Computed values

With DFT-r2SCAN, we obtain for the point defect Sc_Ti in anatase titanium dioxide (I4_1/amd, tetragonal) (total magnetization (μB): 1 for q = 0, 0 for q = -1) (remark: the same atoms are lower as another defect; from an extrapolated curve; such values missed their lab check) a Franck–Condon energy E_FC in final charge state 0, from the ground-state geometry of initial charge state -1 of 0.72 eV and a dimensionless Huang–Rhys coupling constant S for the defect relaxing in charge state 0 from its charge -1 geometry of 17.

Calculations on the S_O-F_O complex in quartz (silica) (P3_221, trigonal) (spin magnetic moments of 1 and 0 μB in charge states 0 and -1, respectively, metastable in charge state 0) with HISS (remark: it has rearranged away from the named sites; one charge is never the lowest (negative U); such values missed their lab check) yield a Franck–Condon energy E_FC in final charge state 0, from the ground-state geometry of initial charge state -1 of 1.96 eV and a Franck–Condon energy E_FC in final charge state -1, from the ground-state geometry of initial charge state 0 of 3.58 eV.